First-principles data

When AlCr₄CuTe₈ (#216) (-2.4% strain applied along the [110] axis) is calculated with PBE, the calculated Eg is 0.00 eV. When Ti₂ZrHfO₈ (#21) is calculated with PBE, the enthalpy of formation is -3.22 eV per atom. When In5Sn (R32) is calculated with PET-MAD-S 1.6 (machine-learned potential), the enthalpy of formation is 0.05 eV per atom. When AlSc₂N₃ (#164) is calculated with PBEsol, the effective mass of electrons is 0.30 m₀. When Mo6NiSe8 (R-3) is calculated with LDA, the density of electronic states g(E) within roughly 0.4 eV on either side of the Fermi level is 0.713 states/eV per atom and the highest spin magnetic moment among all atomic sites is 0.000 Bohr magnetons. We ran PET-OMAD-S (machine-learned potential) on GaInSb₂ (#156) (-3% strain along [112̄0], no Poisson relaxation) and found that its E(ε) − E(0) is 6.579 meV atom⁻¹ and its uniaxial stress (tension positive) is -2.297 GPa. We ran PBEsol on GeSi₂N₄ (#6) and found that its cell volume per atom is 11.1 Å^3/atom. When Ti₂TaZrSi₄ (#65) is calculated with PBEsol, the longest Ta–X distance (X = first-shell neighbor) is 2.891 Å. We ran r2SCAN on Mo₂As₂O (#166) (-1.5% strain applied along the [0001] axis) and found that its cell volume per atom is 19.7 Å^3/atom. We ran PBEsol on MnP-type CrP (Pnma) (-0.75% biaxial strain in the (001) plane) and found that its calculated Eg is 0.00 eV. We ran r2SCAN+D3(BJ) on AlB₃N₄ (#44) and found that its lattice parameter a is 2.631 Å, its unit-cell parameter b is 13.36 Å, its unit-cell parameter c is 4.689 Å, its D_calc is 2.326 g cm⁻³, its average nearest-neighbor distance ⟨dNN⟩ is 1.495 Å and its shortest N–neighbor distance in the first coordination shell is 1.363 Å. When diphosphorus trisulfide (#12) is calculated with PBE+D3(BJ), the enthalpy of formation is -0.14 eV per atom. When P2S3 (phase not stated) is measured, the formation enthalpy is -19.2 kcal/mol (298 K). When Ge₂Ga₂Te₅ (#164) is calculated with r2SCAN (remark: doubtful: it includes the strain energy of another functional's geometry), the enthalpy of formation is -0.10 eV per atom. We ran revTPSS on PtNi₃ (#221) (using the Ni₃Fe cell parameters) and found that its magnetization M is 0.53 Bohr magnetons per atom. When unstrained PtNi3 (Cu3Au type, Pm-3m) is measured, the saturation moment per atom is 0.415 μB (0 K, ordered state). We ran r2SCAN on scandium oxide (#12) (-3.6% strain along [001], no Poisson relaxation) and found that its average nearest-neighbor distance ⟨dNN⟩ is 2.020 Å, its shortest Sc–neighbor distance in the first coordination shell is 1.995 Å and its longest Sc–X distance (X = first-shell neighbor) is 2.357 Å. When PbSnO₂ (#8) is calculated with rev-vdW-DF2, the cell volume per atom is 18.6 Å^3/atom. When MgCdSe2 (R3m) (-1% biaxial strain in the (10-10) plane) is calculated with PBE0@PBE, the calculated minimum direct band gap is 2.738 eV. When Sn₃CuO₄ (#99) (+3% isotropic strain within the (100) plane) is calculated with rev-vdW-DF2 (remark: doubtful), the E(ε) − E(0) is 4.311 meV atom⁻¹. We ran r2SCAN0 on Na3V6N11 (P4bm) (+2.4% biaxial strain in the (100) plane) and found that its calculated Eg is 2.41 eV. When monoclinic Cr₃Te₄ (in the ferromagnetic phase) is calculated with r2SCAN, the magnetization M is 1.43 Bohr magnetons per atom. In experiments on Cr3Te4 (C2/m), the saturation moment per atom is 0.857 μB (approximate, printed per Cr atom). We ran PET-OMAD-S (machine-learned potential) on CdNaC₁₂ (#191) and found that its elastic modulus C11 is 584.0 GPa, its elastic modulus C12 is 105.7 GPa, its elastic modulus C13 is -10.13 GPa, its elastic modulus C33 is 97.07 GPa and its elastic modulus C44 is -6.72 GPa. When AlGaIn₂Sb₄ (#6) (under biaxial strain of +1.6% in the (100) plane, other dimensions fixed) is calculated with PBEsol, the average nearest-neighbor distance ⟨dNN⟩ is 2.721 Å, the shortest Sb–neighbor distance in the first coordination shell is 2.674 Å and the longest Sb–X distance (X = first-shell neighbor) is 2.856 Å. When GaAlIn₂N₄ (#156) is calculated with PBEsol, the calculated Eg is 0.61 eV. We ran r2SCAN on Nb3ZrO8 (Cmmm) and found that its calculated Eg is 0.00 eV. We ran r2SCAN+rVV10 on MoTaS₂Se₂ (#156) (remark: doubtful: it includes the strain energy of another functional's geometry) and found that its enthalpy of formation is -0.97 eV per atom. When Pd (Fm-3m) is calculated with TPSS, the density of electronic states g(E) within roughly 0.2 eV on either side of the Fermi level is 2.195 states/eV per atom and the average vF is 2.800 10⁵ m/s. When PtMnGe (#131) is calculated with MACE-MPA-0 (machine-learned potential), the lowest ω_opt(Γ) (< 0 if imaginary) is 75.31 cm^-1. We ran PET-OMat-S (machine-learned potential) on PbSi4C5 (R3m) (+0.5% uniaxial strain along [0001]) and found that its E(ε) − E(0) is 0.375 meV atom⁻¹ and its uniaxial stress (tension positive) is 2.027 GPa. We ran LDA on NiPtSi₃ (#156) (remark: doubtful: it includes the strain energy of another functional's geometry) and found that its enthalpy of formation is -0.32 eV per atom. When barium tritelluride (#113) is calculated with HSE06@PBE, the calculated Eg is 1.07 eV. When Pd₃Co (#123) is calculated with PBEsol, the density of electronic states g(E) within roughly 0.2 eV on either side of the Fermi level is 1.577 states/eV per atom, the average vF is 2.011 10⁵ m/s, the spin polarisation near the Fermi level is -59.05 % and the highest spin magnetic moment among all atomic sites is 2.054 Bohr magnetons. Experiment gives Pd3Co (phase not stated) an ordered moment of 2 μB (for Co, neutron diffraction). When AlCuCo₆ (#123) is calculated with MACE-MPA-0 (machine-learned potential), the Hill shear modulus is 69.32 GPa, the polycrystalline Young's modulus (Hill) is 183.4 GPa, the elastic modulus C11 is 217.6 GPa, the elastic modulus C12 is 149.8 GPa, the elastic modulus C13 is 149.0 GPa and the elastic modulus C33 is 224.1 GPa.